Calculated properties

At the G0W0@HSE06 with spin-orbit coupling level, Sb$_{2}$Te$_{2}$S in No. 166 shows an inversion energy by G0W0 (negative if inverted) of 0.26 eV and a margin of the class by G0W0 of 0.26 eV.
At the DFT-r2SCAN level, PdNbO$_{4}$ in No. 14 shows a density of 6.20 g/cm³, an energy above competing phases of 92 meV/atom and a cohesive energy of 5.45 eV/atom.
At the DFT-r2SCAN level, FeNiGe in No. 62 (no spin) shows a density of 9.11 g/cm³, a cohesive energy of 4.26 eV/atom and a states at Fermi level of 1.011 per eV per atom.
According to DFT-r2SCAN, Ca$_{2}$OTe in No. 63 has a net magnetic moment of 0.00 μB per atom.